[r2SCAN] orthorhombic Ca3O2(SO4) (Cmc21, #36): c-axis hole effective mass = 0.71 mₑ
[r2SCAN] orthorhombic rubidium selenate (Pnma, #62): mh* along a = 7.8 mₑ, m*h,b = 12 mₑ, c-axis hole effective mass = 19 mₑ
[r2SCAN+rVV10] C14H13NO7 (P21): m*h,b = 7.2 mₑ
[r2SCAN+rVV10] tetragonal Rb4GeSe4 (P42/nmc, #137): mh (∥ ab) = 5.3 mₑ, c-axis hole effective mass = 20 mₑ
[r2SCAN] trigonal Ba3Lu2IrO9 (P-3m1, #164): mh (∥ ab) = 2.7 mₑ, c-axis hole effective mass = 4.5 mₑ
[r2SCAN+U] triclinic MgV4O4(PO4)4 (P-1, #2): m* of holes at 33° from the normal to (100) = 8.0 mₑ
[r2SCAN] monoclinic Li4TcH6 (C2/c, #15): hole effective mass at 12 degrees from the crystallographic a direction = 4.9 mₑ, m*h,b = 9.6 mₑ, hole effective mass at 12° from the c* axis = 10 mₑ
[r2SCAN+U] tetragonal MgFeAlO4 (P4122, #91): mh (∥ ab) = 1.8 mₑ, c-axis hole effective mass = 7.3 mₑ
[r2SCAN] monoclinic SrIrF5 (C2/c, #15): c-axis hole effective mass = 1.7 mₑ, mh* normal to the bc plane = 48 mₑ
[r2SCAN+rVV10] rhombohedral UOSeBr (R3m, #160): mh (∥ ab) = 6.3 mₑ, c-axis hole effective mass = 17 mₑ
[r2SCAN+rVV10] C7H10S2 (Fdd2): mh* along a = 4.0 mₑ, m*h,b = 5.5 mₑ, c-axis hole effective mass = 5.9 mₑ
[r2SCAN] Sr2InRhO6 (P21/c): hole effective mass along a direction 22° from [101] = 6.7 mₑ, m*h,b = 7.9 mₑ, hole effective mass along a direction 13° from [10−1] = 13 mₑ